First-principles data

crystal	system	theory	remark	result
gaseous Re(SiH3)F5	-	ωB97M-V//ωB97X-D3(BJ)	-	multiplicity of the most stable spin state 2
TaO2⁺ formation from gas-phase TaO2H (e⁻ + TaO2H → TaO2⁺ + H + 2e⁻)	-	r²SCAN-D4//ωB97X-D3(BJ)	not checked against measurements	E_th (thermochemical, 0 K) 11.68 eV
an interstitial O2 molecule in amorphous InGaZnO4 of low density (5.53 g/cm³)	at a site beside a void where it rests at charge 0 as a triplet O2 molecule, with O bonded to no metal, and O bonded to no metal, Fermi level at the conduction band minimum, against O2 gas	r²SCAN	a learned potential made the glass; not checked against measurements, and a related check on crystals missed; without dispersion; one site in one model	energy required to form the defect in charge state 0 -0.13 eV; energy required to form the defect in charge state -1 0.05 eV; energy required to form the defect in charge state -2 -0.05 eV
α-cristobalite SiO2(101) with 4.9 single silanols per nm²	O atom (bonded to C and Ta; one of 5 alike) of intact adsorbed Ta(OEt)5, coverage 0.61 per nm²	PBEsol ΔSCF on r²SCAN+rVV10 geometries	not checked against measurements	core-level O 1s binding-energy shift (relative to O bonded to C and Ta in gaseous Ta(OEt)5) -0.32 eV
amorphous In-Ga-Zn oxide (In:Ga:Zn = 2:1:3)	Zn atom (bonded to 3 O and 1 H; to 4 O without the defect; 2.01 Å from the defect) at an O vacancy holding one H (charge +1; as H on metal; the missing O was bonded to 1 In, 1 Ga and 2 Zn; nearest metals Ga at 1.8 Å, Zn at 2.0 Å, Zn at 2.4 Å, In at 2.6 Å and Zn at 3.5 Å)	r²SCAN	such values missed their lab check; a learned potential made the glass	C_Q(⁶⁷Zn) 29.0 MHz; electric field gradient asymmetry parameter 0.47
diffusion of the Si self-interstitial along the (103)[010] symmetric tilt grain boundary in C11b WSi2	-	r²SCAN	not checked against measurements	migration energy along [010] 0.49 eV; migration energy along [-301] 2.15 eV; lowest-direction migration energy relative to bulk 0.05 eV; migration barrier in the easiest direction minus the bulk's, plus the segregation energy -1.66 eV
sapphire (aluminium oxide)	Fe_Al center, net spin 2 μB at charge +1 and 3 μB at charge 0, in a metastable form at charge 0	r²SCAN + one-dimensional multiphonon theory with HSE06 coupling	a lower electronic state was found; such values missed their lab check badly, and real capture can be far faster	hole capture cross-section σ_p at room temperature via direct multiphonon emission, defect charge q = 0 before capture 7.9e-18 cm²
gas-phase ion-pair formation e⁻ + Ru(CO)2(CNMe) → Ru(CO)(CNMe)⁻ + CO⁺ + e⁻	CNMe: methyl isocyanide	PBE0-D3(BJ)//ωB97X-D3(BJ)	not checked against measurements	E_th (thermochemical, 0 K) 15.01 eV
cleavage of the SF2–Br bond in gas-phase SF2Br	-	r²SCAN-D4//ωB97X-D3(BJ)	not checked against measurements	bond strength (BDE, 0 K) 1.06 eV
gaseous [LaI3]2	-	PBE0-D3(BJ)	-	permanent electric dipole moment 3.72 D; E_HOMO -7.33 eV; calculated E_gap (HOMO-LUMO) 4.23 eV; zero-point vibrational correction 9.1 kJ/mol; absolute entropy at 298 K (standard state) 617 J/(mol K); strongest IR band position (harmonic) 173 1/cm
substitutional Cu on the Si sublattice at the Σ5 (310)/[001] STGB in fluorite NiSi2	one solute atom per 0.92 nm²	r²SCAN	not checked against measurements; the fracture surfaces are metastable; the cut leaves faces that lie above the crystal's plain ones	Rice-Wang strengthening energy per solute atom (positive = strengthening, negative = embrittling), solute left at its as-cleaved site 1.21 eV; solute-induced change in work of separation, without solute migration to a more stable surface site 0.21 J/m^2; free surface segregation energy E_seg (bulk NiSi2 substitutional reference, solute not moved from its as-cleaved site, exothermic negative) 1.61 eV
Rh(acac) adsorbed on Rh(111) precovered with 2.5 I per nm²	1.57 nm² cell, acac: acetylacetonate	rev-vdW-DF2	this method missed its lab check on clean surfaces; the clean surface's cell may differ in width	coverage-induced change in adsorption energy from the clean surface (positive if weaker) -0.19 eV
polar orthorhombic Hf0.5Zr0.5O2 (space group Pca2_1) with 3.12% of the cations replaced by Gd and 1.56% of the anions replaced by F	stress-free, one quasi-random Zr16Hf15GdO63F cell	PBEsol	not checked against measurements	lattice parameter a 5.253 Å; b lattice parameter 5.047 Å; lattice parameter c 5.072 Å
amorphous In-Ga-Zn-O (In:Ga:Zn = 4:2:3)	O atom (bonded to 2 In and 1 Ga; 2.78 Å from the defect) at an O vacancy holding one H (charge +1; as H on metal; the missing O was bonded to 3 In and 1 Zn; nearest metals In at 1.9 Å, Zn at 2.0 Å, In at 2.5 Å, In at 3.1 Å and Zn at 3.5 Å)	LAK on r²SCAN geometries	such values missed their lab check; a learned potential made the glass	nuclear quadrupole coupling constant C_Q of ¹⁷O 3.72 MHz
bare (110) face of NiAl	N atom (bonded to 3 H, and to Al of the surface) of intact adsorbed NH3, coverage 1.08 per nm²	r²SCAN ΔSCF on r²SCAN+rVV10 geometries	its lab check passed, but had no case like this	BE(N 1s) relative to the Fermi edge with single-line experimental calibration 400.62 eV
polar orthorhombic (Pca21) ZrO2 with Ce on 12.5% of the cation sites	stress-free, one quasi-random Zr28Ce4O64 cell, uniform polarization reversal through the tetragonal structure	r²SCAN+rVV10	not checked against measurements	ferroelectric switching barrier 24.3 meV per formula unit; E_reversed − E_initial (dopants fixed in place) 2.9 meV per formula unit; spontaneous polarisation along c, taken as half the switched charge 47.7 μC/cm2